{"formula": "amorphous In-Ga-Zn oxide (In:Ga:Zn = 1:4:1)", "case": "Zn atom (bonded to 4 O; 3.22 Å from the defect) at an O vacancy holding two H (charge +2; as one H on metal and a hydroxyl; the missing O was bonded to 2 Ga and 1 Zn; nearest metals Ga at 1.9 Å, Ga at 2.2 Å, Zn at 2.6 Å, Ga at 3.0 Å and Ga at 3.6 Å)", "xc": "LAK on r²SCAN geometries", "remark": "such values missed their lab check; a learned potential made the glass; the sign means little, as η is near 1", "⁶⁷Zn NQCC (C_Q) [MHz]": 19.3}
{"formula": "single Y adatom on 1L-MoTe₂", "xc": "transition-state theory on HSE06//r²SCAN+rVV10 with r²SCAN+rVV10's prefactor", "remark": "the same calculation in r2SCAN+rVV10 missed its lab check on barriers", "k_hop per path along the easiest direction (T = 25 °C) [s⁻¹]": 6.2e+08, "k_hop per path along the easiest direction (T = 100 °C) [s⁻¹]": 3.3e+09, "k_hop per path along the easiest direction (T = 250 °C) [s⁻¹]": 2.2e+10, "k_hop per path along the easiest direction (T = 400 °C) [s⁻¹]": 6.4e+10}
{"formula": "low-density a-InGaZnO₄ (5.24 g/cm³) with interstitial H", "case": "sample #2 (168 atoms), Fermi level at the CBM, relative to ½H₂", "xc": "r2SCAN meta-GGA", "remark": "a learned potential made the glass; the activation energy is too high, to judge by measurements", "formation plus migration energy for long-range diffusion, from the lowest-energy site, charge state +1 [eV]": 0.13}
{"formula": "monoclinic ZrO2", "sg": "P21/c", "case": "interstitial C, net spin 0 μB at charge +4 and 1 μB at charge +3, in a metastable form at charge +3", "xc": "HISS", "remark": "one charge is never the lowest (negative U); this method missed its lab check", "transition level (4+/3+) above Ev [eV]": 3.66, "transition level (4+/3+) below Ec [eV]": 2.48}
{"formula": "interstitial H near the interfaces of the HfO₂/SiO₂ stack on Si(110)", "case": "1.8 Å into the amorphous SiO2 from interface 1, the upper (110) face of Si against SiO2, bonded to 1 O at charge +1, bonded to 1 Hf + 1 Si at charge -1", "xc": "HSE06 hybrid DFT", "remark": "one site in one model; a metastable level; the H stays a proton, with its electrons on the stack's own atoms; its depth differs with its charge; this method missed its lab check", "trap energy ET − EV for the 0/-1 transition, referenced to the Si valence band [eV]": 0.09, "Ec − E(0/-1), Si [eV]": 1.03, "E(0/-1) − EV, with EV of amorphous SiO₂ [eV]": 3.69, "trap depth below the conduction band of amorphous SiO₂, 0/-1 transition [eV]": 3.78, "E(0/-1) − EV, with EV of amorphous HfO₂ [eV]": 2.95, "trap depth below the conduction band of amorphous HfO₂, 0/-1 transition [eV]": 2.61}
{"formula": "wurtzite CdSe (P6₃mc) with an I-for-Se substitution of 6.25%, 1.1×10²¹ per cm³", "case": "regular array of uncharged dopant atoms, r2SCAN+rVV10-optimized cell of the undoped host, spin-orbit effects omitted", "xc": "r2SCAN meta-GGA", "remark": "not checked against measurements", "ratio of doped to pristine band group velocity at the Fermi level, with supercell folding corrected for": 0.99, "spectral weight of the unfolded band at the Fermi surface [%]": 95, "projection of the band onto I atoms at the Fermi surface [%]": 2.5, "percentage contribution of the replaced atom to the undoped band at the Fermi level [%]": 3.4}
{"formula": "the gas-phase abstraction Al(CH3CH(CH3)O)(CH3)2 + O → Al(CH3CH(CH3)O)(CH2)(CH3) + OH", "xc": "CCSD(T)//ωB97X-D3(BJ)", "ΔH of reaction at 298 K [kJ mol⁻¹]": -13.1}
{"formula": "bare Pd(111)", "case": "recoil ejection of Pd from the surface, kick along the outward normal to the Pd atom, which has 9 Pd-Pd bonds to the surface and is outermost, 0.79 nm² cell at 0 K, one trajectory after a recoil of 5.729 eV", "xc": "r²SCAN molecular dynamics", "rise in potential energy 16.53 fs into the simulation [eV]": 0.40, "rise in potential energy 34.39 fs into the simulation [eV]": 1.09, "rise in potential energy 50.47 fs into the simulation [eV]": 1.80, "rise in potential energy 72.13 fs into the simulation [eV]": 2.76, "rise in potential energy 97.93 fs into the simulation [eV]": 3.70, "rise in potential energy 124.03 fs into the simulation [eV]": 4.34}